[DFT (r2SCAN)] amorphous InGaZnO4, O atom (neighbours Ga at 1.87 Å (which has 3 O), Ga at 2.00 Å (5 O), In at 2.07 Å (4 O); 2.39 Å from the defect) at an O vacancy (charge +1; the missing O was bonded to 2 In, 1 Ga and 1 Zn; nearest metals Ga at 1.7 Å, In at 2.4 Å, Zn at 2.6 Å, In at 2.8 Å and Zn at 3.2 Å) (remark: not checked against measurements; a learned potential made the glass; this form is never the stable one in HSE06): ¹⁷O a_iso = -60.6 MHz, ¹⁷O HFC tensor principal value of least magnitude = -47.5 MHz, principal value of A(¹⁷O) with the second-largest magnitude = -48.3 MHz, ¹⁷O hyperfine tensor eigenvalue of greatest magnitude = -85.9 MHz